LDA gives Al4SnSiS2 (space group I-4) (remark: without LO-TO splitting) a highest Γ-point phonon frequency of 431 cm⁻¹.
PBEsol gives Tl2ZrCl4IBr (space group #8) (biaxially strained by +4.5% in the (001) plane, cell otherwise fixed) (remark: without LO-TO splitting) a highest Γ-point phonon frequency of 294 cm⁻¹.
HSE06 predicts that AlBN2 (space group #31) (+2% biaxial strain parallel to (100)) has a computed band gap of 5.36 eV.
HSE06 predicts that SiGe (space group #164) has a computed band gap of 0.77 eV. When Si0.5Ge0.5 (alloy, amorphous) is measured, the optical gap is 1.45 eV (film, hydrogenated a-Si,Ge:H, about 50 at.% Ge, glow discharge, Tauc plot).